We ran r²SCAN on an In atom (bonded to 5 O; 3.46 Å from the defect) at an O vacancy holding one H (charge -1; as H on metal; the missing O was bonded to 1 In and 2 Ga; nearest metals Ga at 1.6 Å, In at 2.1 Å, Ga at 2.5 Å, Zn at 3.4 Å and In at 3.5 Å) in a-InGaZnO₄ at a low density of 5.53 g/cm³ (remark: such values missed their lab check, which had only other elements; a learned potential made the glass; metals trap two of the electrons, and in HSE06 such forms are almost never as stable as charge +1; includes a lasting rearrangement of the glass) and found that its ¹¹⁵In quadrupolar coupling constant C_Q is 278 MHz and its quadrupole asymmetry parameter η is 0.45. When an In atom (with a share of the trapped electrons; neighbours O at 2.13, 2.13, 2.27, 2.48 and 2.59 Å; nearest metal Zn at 2.86 Å; 4.5 Å from the defect) at interstitial H (charge -1; as a hydroxyl; nearest metals Zn at 2.4 Å, Ga at 2.5 Å, Ga at 2.6 Å, In at 2.8 Å and Ga at 2.8 Å) in amorphous 2:1:2 indium-gallium-zinc oxide is calculated with HSE06 on r2SCAN geometries (remark: such values missed their lab check, which had only other elements; a learned potential made the glass; the structure isn't a minimum in HSE06; it may ionize in a larger cell; metals trap two of the electrons, and in HSE06 such forms are almost never as stable as charge +1; includes a lasting rearrangement of the glass; the sign means little, as η is near 1), the ¹¹⁵In quadrupolar coupling constant C_Q is -209 MHz and the quadrupole asymmetry parameter η is 0.96. We ran r²SCAN on an In atom (bonded to 5 O; 3.78 Å from the defect) at interstitial H (charge +1; as a hydroxyl; nearest metals Zn at 2.3 Å, Zn at 2.5 Å, In at 2.5 Å, In at 2.7 Å and In at 2.9 Å) in amorphous 5:1:6 indium-gallium-zinc oxide (remark: such values missed their lab check, which had only other elements; a learned potential made the glass) and found that its ¹¹⁵In quadrupolar coupling constant C_Q is -216 MHz and its quadrupole asymmetry parameter η is 0.12. When an In atom (bonded to 6 O at 2.09 to 2.52 Å) in amorphous indium-zinc oxide (1:2 In:Zn) (quenched structure 1, no defects) is calculated with r2SCAN with semicore states (remark: such values missed their lab check, which had only other elements; a learned potential made the glass), the ¹¹⁵In quadrupolar coupling constant C_Q is 331 MHz. We ran HSE06 on r2SCAN geometries on an In atom (with a share of the trapped electrons; neighbours O at 2.12, 2.14, 2.27 and 2.38 Å; nearest metal Zn at 2.61 Å; 5.52 Å from the defect) at interstitial H (charge -1; as a hydroxyl; nearest metals In at 2.3 Å, Zn at 2.4 Å, Zn at 2.6 Å, In at 2.7 Å and Zn at 2.7 Å) in amorphous indium-zinc oxide (1:3 In:Zn) (remark: such values missed their lab check, which had only other elements; a learned potential made the glass; it may ionize in a larger cell; metals trap two of the electrons, and in HSE06 such forms are almost never as stable as charge +1) and found that its ¹¹⁵In quadrupolar coupling constant C_Q is -247 MHz and its quadrupole asymmetry parameter η is 0.62. When an In atom (bonded to 5 O; 2.17 Å from the defect) at an O vacancy (charge +2; the missing O was bonded to 2 In and 1 Ga; nearest metals In at 2.2 Å, In at 2.5 Å, Ga at 3.0 Å, Ga at 3.1 Å and In at 3.3 Å) in amorphous In-Ga-Zn oxide (In:Ga:Zn = 3:1:2) is calculated with HSE06 on r2SCAN geometries (remark: such values missed their lab check, which had only other elements; a learned potential made the glass; includes a lasting rearrangement of the glass), the ¹¹⁵In quadrupolar coupling constant C_Q is -363 MHz. When an In atom (bonded to 5 O; 2.56 Å from the defect) at an O vacancy (charge +2; the missing O was bonded to 4 In; nearest metals In at 2.2 Å, In at 2.5 Å, In at 2.6 Å, In at 2.6 Å and In at 3.7 Å) in amorphous 10:1:1 indium-gallium-zinc oxide is calculated with HSE06 on r2SCAN geometries (remark: such values missed their lab check, which had only other elements; a learned potential made the glass), the ¹¹⁵In quadrupolar coupling constant C_Q is -192 MHz. We ran LAK on r2SCAN geometries on an In atom (bonded to 6 O at 2.13 to 2.65 Å) in amorphous 2:1:1 indium-gallium-zinc oxide (quenched structure 6, no defects) (remark: such values missed their lab check, which had only other elements; a learned potential made the glass) and found that its ¹¹⁵In quadrupolar coupling constant C_Q is -128 MHz. When an In atom (with a share of the trapped electrons; neighbours O at 2.15, 2.17 and 2.36 Å; nearest metal Ga at 2.69 Å; 3.96 Å from the defect) at interstitial H (charge -1; as a hydroxyl; nearest metals Zn at 2.5 Å, Ga at 2.5 Å, In at 2.7 Å, Ga at 2.8 Å and Ga at 2.8 Å) in amorphous 2:2:1 indium-gallium-zinc oxide is calculated with LAK on r2SCAN geometries (remark: such values missed their lab check, which had only other elements; a learned potential made the glass; metals trap two of the electrons, and in HSE06 such forms are almost never as stable as charge +1; the sign means little, as η is near 1), the ¹¹⁵In quadrupolar coupling constant C_Q is 370 MHz and the quadrupole asymmetry parameter η is 0.94. When an In atom (bonded to 5 O; to 6 O without the defect; 2.41 Å from the defect) at an O vacancy holding one H (charge +1; as H on metal; the missing O was bonded to 2 In and 2 Zn; nearest metals Zn at 2.0 Å, In at 2.1 Å, In at 2.4 Å, Zn at 2.6 Å and Zn at 3.1 Å) in amorphous 3:1:1 indium-gallium-zinc oxide is calculated with r²SCAN (remark: such values missed their lab check, which had only other elements; a learned potential made the glass), the ¹¹⁵In quadrupolar coupling constant C_Q is 297 MHz and the quadrupole asymmetry parameter η is 0.47. We ran LAK on r2SCAN geometries on an In atom (bonded to 6 O; 3.53 Å from the defect) at interstitial H (charge +1; as a hydroxyl; nearest metals Ga at 2.5 Å, Ga at 2.6 Å, In at 2.9 Å, In at 3.3 Å and Zn at 3.5 Å) in amorphous In-Ga-Zn oxide (In:Ga:Zn = 1:3:2) (remark: such values missed their lab check, which had only other elements; a learned potential made the glass) and found that its ¹¹⁵In quadrupolar coupling constant C_Q is 229 MHz. We ran r²SCAN on an In atom (bonded to 5 O at 2.12 to 2.23 Å) in In₂O₃ with an amorphous structure (quenched structure 2, no defects) (remark: such values missed their lab check, which had only other elements; a learned potential made the glass; the sign means little, as η is near 1) and found that its ¹¹⁵In quadrupolar coupling constant C_Q is 142 MHz and its quadrupole asymmetry parameter η is 0.97.